First-principles data

PdBaP₂ (#63) by r2SCAN meta-GGA → R at λ = 450 nm 32 %, R at λ = 550 nm 41 %, R at λ = 633 nm 52 %, R at λ = 650 nm 53 %
YCu4Ag (F-43m) by r2SCAN meta-GGA → R at λ = 450 nm 51 %, R at λ = 550 nm 61 %, R at λ = 633 nm 58 %, R at λ = 650 nm 57 %
double perovskite ReDyBa₂O₆ by r2SCAN meta-GGA → R at λ = 450 nm 14 %, R at λ = 550 nm 10 %, R at λ = 633 nm 6 %, R at λ = 650 nm 5 %
V3RhIr2 (P4/mmm) by r2SCAN meta-GGA → R at λ = 450 nm 64 %, R at λ = 550 nm 64 %, R at λ = 633 nm 61 %, R at λ = 650 nm 61 %
InAu₂Mg₃Ca₂ (#8) by r2SCAN meta-GGA → R at λ = 450 nm 65 %, R at λ = 550 nm 62 %, R at λ = 633 nm 58 %, R at λ = 650 nm 58 %
Sm3Ru (Pnma) by r2SCAN meta-GGA → R at λ = 450 nm 58 %, R at λ = 550 nm 56 %, R at λ = 633 nm 54 %, R at λ = 650 nm 54 %
Au₄Mg₇Sr₃ (#12) by r2SCAN meta-GGA → R at λ = 450 nm 69 %, R at λ = 550 nm 74 %, R at λ = 633 nm 75 %, R at λ = 650 nm 75 %
MnZr₂ (#164) by r2SCAN meta-GGA → R at λ = 450 nm 53 %, R at λ = 550 nm 58 %, R at λ = 633 nm 57 %, R at λ = 650 nm 57 %